Computed values

Crystal  Symmetry  Case  Functional  Remark  Result
La$_2$AsSe  #141  (001) facet, film thickness 6.1 Å  HSE06  doubtful: it includes the strain energy of another functional's geometry  surface energy 0.60 J/m2
W$_4$Mn  #87  (100) facet, film thickness 3.4 Å  HSE06  -  work function 3.90 eV
Sr$_2$MgAu$_3$Al$_4$  #115  neutral gold monovacancy ($\mathrm{V_{Au}}$) (4-fold site), 30-atom supercell, elemental reference states  r2SCAN+D3(BJ)-ATM  -  defect formation energy 2.65 eV
Bi$_2$O$_2$Se  #139  ruthenium substitutional on bismuth ($\mathrm{Ru_{Bi}}$), 6.25% Ru substitution  PBEsol+SOC  doubtful: the moment doesn't fit the electron count, so bands are partly filled on this k-mesh  net spin moment of the cell 3.692 μB; largest spin moment on one atom 2.706 μB; largest orbital moment on one atom, in size 0.185 μB
Y6ZnSe5  C2/m  (010) surface, 18.2 Å film  PBEsol  -  surface energy 0.98 J/m2
Ca$_2$GaAl$_2$  #12  (010) facet, film thickness 6.7 Å  HSE06  doubtful: it includes the strain energy of another functional's geometry  surface energy 0.90 J/m2
ScZr$_2$Zn$_6$  #191  (10$\bar{1}$0) facet, film thickness 19.2 Å  r2SCAN  -  density of states within about 0.2 eV of the Fermi level 0.827 states/eV per atom
Ti$_5$RhPd$_4$  #123  hafnium substitutional on titanium ($\mathrm{Hf_{Ti}}$) (site 3 of 3), 1 of 20 replaced  PBEsol  -  density of states within about 0.4 eV of the Fermi level 1.147 states/eV per atom